{"formula": "Zr3Zn3N", "sg": "Fd-3m", "case": "P substituting for N, 1 in 4", "xc": "PBEsol", "remark": "doubtful: the average over energy may be far from the value at the Fermi level itself, and can even change the other way", "density of states within about 0.4 eV of the Fermi energy [states/eV per atom]": 0.632}
{"formula": "CHfNTi", "sg": "Pmm2", "case": "Bi on the Ti site (BiTi) (next to 2 C and 4 N), site fraction 1/8", "xc": "r2SCAN", "density of states within about 0.4 eV of the Fermi energy [states/eV per atom]": 0.242}
{"formula": "C6Hf2NbTa3", "sg": "P-1", "case": "neutral Ta on the Hf site (TaHf), 24 atoms/cell", "xc": "HSE03", "density of states within about 0.4 eV of the Fermi energy [states/eV per atom]": 0.259}
{"formula": "S6Se2Ta3W", "sg": "Imm2", "case": "Sb on the Se site (SbSe), site fraction 1/4", "xc": "rVV10", "density of states within about 0.4 eV of the Fermi energy [states/eV per atom]": 0.516}
{"formula": "WRh3", "sg": "P63/mmc", "case": "Nb substituting for Rh, 1 in 18", "xc": "MS-B86bl", "density of states within about 0.4 eV of the Fermi energy [states/eV per atom]": 0.724}
{"formula": "Ag2AlPd3", "sg": "C2/m", "case": "neutral Ag vacancy (VAg) (site 2 of 3), 36 atoms/cell", "xc": "HSE06", "density of states within about 0.4 eV of the Fermi energy [states/eV per atom]": 0.211}
{"formula": "BPt2", "sg": "P6_3/mmc", "xc": "vdW-DF-cx", "density of states within about 0.4 eV of the Fermi energy [states/eV per atom]": 0.505}
{"formula": "O8TiVW2", "sg": "P2/m", "xc": "PBEsol", "remark": "not the ground state", "density of states within about 0.4 eV of the Fermi energy [states/eV per atom]": 0.505, "spin polarization near E_F [%]": 5.36, "maximum site-projected spin moment [μB]": 1.275}
{"formula": "CdLuNi4", "sg": "F-43m", "case": "neutral He interstitial (He_i), 24 atoms/cell", "xc": "r2SCAN+rVV10", "density of states within about 0.4 eV of the Fermi energy [states/eV per atom]": 0.738}
{"formula": "Pb4S7SeTa4", "sg": "Cm", "xc": "r2SCAN", "density of states within about 0.4 eV of the Fermi energy [states/eV per atom]": 0.338, "E_mix (ref. TaPbSe2 and TaPbS2, both P63/mmc) [meV atom⁻¹]": 1.840}
{"formula": "Ca2Si3Zn6", "sg": "P31m", "xc": "HSE06", "density of states within about 0.4 eV of the Fermi energy [states/eV per atom]": 0.178}
{"formula": "Ca2Co4Ge3P", "sg": "P4mm", "xc": "GAM", "density of states within about 0.4 eV of the Fermi energy [states/eV per atom]": 0.603, "spin polarization near E_F [%]": 6.92, "maximum site-projected spin moment [μB]": 0.525}